Computed values

ZrSeF2 (space group No. 2) by r2SCAN+rVV10 → heat of formation -3.10 eV atom⁻¹
Na21CaZr12O35(NO2) (space group No. 8) by HSE06 → heat of formation -2.60 eV atom⁻¹
Bi2NiHfO6 (space group No. 14) by r2SCAN+U+rVV10 → heat of formation -2.08 eV atom⁻¹
RhZrSbSe5 (space group No. 186) by r2SCAN+rVV10 → heat of formation -0.72 eV atom⁻¹